DFT results

At the HSE06 level, Bi<sub>2</sub>Hf<sub>5</sub>Ti<sub>17</sub>O<sub>48</sub> [P2] shows an E<sub>form</sub> of -3.06 eV/atom.
According to HSE06, BiSbF<sub>7</sub> [P1] has an E<sub>form</sub> of -2.41 eV/atom.
According to r²SCAN, TaSbO4F2 [P-3m1] has an E<sub>form</sub> of -2.47 eV/atom.
At the r²SCAN+U level, Ga<sub>3</sub>CrO<sub>6</sub> [P-4m2] shows an E<sub>form</sub> of -2.21 eV/atom.
According to r²SCAN, GeIrO<sub>4</sub> [Pmma] has an E<sub>form</sub> of -1.33 eV/atom.
According to HSE06, In2(CN2)3 [R-3c] has an E<sub>form</sub> of 0.07 eV/atom.
According to r²SCAN, ThTc<sub>2</sub> [P6<sub>3</sub>/mmc] has an E<sub>form</sub> of -0.13 eV/atom.
According to r²SCAN, MnReO5 [I-4] has an E<sub>form</sub> of -1.79 eV/atom.